Crystal  Symmetry  Method  r2SCAN Reuss-averaged bulk modulus at 300 K [GPa]
Sr2PbO4  Pbam  r²SCAN, Reuss's bound at 300 K  98.6